First-principles data

Calculations on Hf2 Mn1 W3 (No. 166) (on the lattice of Hf2Cr3Mn) with optPBE-vdW yield an average DOS within approximately ±0.2 eV of the Fermi level of 0.627 states/eV per atom. With r²SCAN, we obtain for CoNiCu2 (I-4m2) an average DOS within approximately ±0.2 eV of the Fermi level of 0.941 states/eV per atom, an average Fermi velocity of 2.770 10⁵ m/s, a spin polarisation of the electronic states near the Fermi level of -67.63 % and a max. atomic spin moment ms of 1.945 μB.